Formula  Method  Remark  TS Ru···C distance (bond cleavage) [Å]  Imaginary frequency of the transition state (magnitude, rigid slab) [cm⁻¹]  net QTAIM charge on the adsorbate in the transition state [e]  ΔZPE‡ (forward) [eV]
the reaction Ru(CH3C(CH)CHC(CH2)CH3)* → Ru* + CH3C(CH)CHC(CH2)CH3* on Ru(10-15)  rev-vdW-DF2  the barrier may be far too high, as the path may not begin at the reactant's lowest pose  3.02  151  -0.67  -0.07
dissociation of adsorbed RuCl2(CO)3 into adsorbed RuCl2(CO)2 and CO on the Al-terminated RuAl(100) surface  rev-vdW-DF2  it probably has a faster way to split  2.59  62  -2.93  -0.02